Computed values

formula & case & theory & remark & highest temperature of the ALD window (scanned from 50 to 400 °C) [°C] \\
\hline
thermal ALD of Ru on Ru(0001) from Ru(MeCp)2, then O2, then NH3 & doses: 10 Pa for 2 s then 100 Pa for 10 s then 100 Pa for 10 s, with 5 s purges & a mean-field microkinetic model on optB88-vdW//rev-vdW-DF2 (worse than guessing on published processes) & this model missed its lab check; the model has no sink for the precursor's carbon, so any that stays limits growth; no sign that the precursor is stable & 400 \\
Rh(Me-amd)(CO)$_2$/O$_3$/H$_2$ thermal ALD process for Rh on Rh(111) & doses: 10 Pa for 2 s then 100 Pa for 10 s then 100 Pa for 10 s, with 5 s purges, Me-amd: N,N'-dimethylacetamidinate & a mean-field microkinetic model on r2SCAN+rVV10//rev-vdW-DF2 (worse than guessing on published processes) & this model missed its lab check; depends on steps whose barriers are unknown; the model has no sink for the precursor's carbon, so any that stays limits growth; no sign that the precursor is stable; the slab's lower magnetic state isn't used; the window has gaps & 300 \\